compound  case  theory  magnetic moment from the spin density inside the Ta's atomic spheres at a simulation time of 16.41 fs [μB]  magnetic moment from the spin density inside the Ta's atomic spheres at a simulation time of 36.06 fs [μB]  magnetic moment from the spin density inside the Ta's atomic spheres at a simulation time of 55.71 fs [μB]  magnetic moment from the spin density inside the Ta's atomic spheres at a simulation time of 78.17 fs [μB]  magnetic moment from the spin density inside the Ta's atomic spheres at a simulation time of 109.04 fs [μB]  magnetic moment from the spin density inside the Ta's atomic spheres at a simulation time of 151.15 fs [μB]
bare cubic TaN(100)  recoil ejection of Ta from the surface, Ta sitting 0.35 Å below the top atom, 5-fold coordinated to substrate N, one run after a 9.477 eV kick straight out along the normal, lateral cell area 0.77 nm², 0 K  r2SCAN molecular dynamics  0.56  1.34  1.63  2.12  2.45  2.17